SnHfS₄ in #160 / DFT (LDA) / ΔEf -0.86 eV/atom
ordered AlP₀.₃₇₅As₀.₅Sb₀.₁₂₅ in #6 / SCAN+rVV10 / ΔEf -0.56 eV/atom
AgLaRu₂Ge₂ in #99 / DFT (PBEsol) / ΔEf -0.43 eV/atom
Ir₃Ga₂Al in #123 / MACE-MPA-0 (machine-learned potential) / ΔEf -0.58 eV/atom
ScSbF₆ in #12 / DFT (r2SCAN) / ΔEf -3.27 eV/atom
LiHfRhGe in F-43m / RPA@r²SCAN / ΔEf -0.74 eV/atom
Nb2MoPt in Fm-3m / LAK / ΔEf -0.24 eV/atom
Mg₄TaVAs₆ in #8 / WC (remark: doubtful: it includes the strain energy of another functional's geometry) / ΔEf -0.19 eV/atom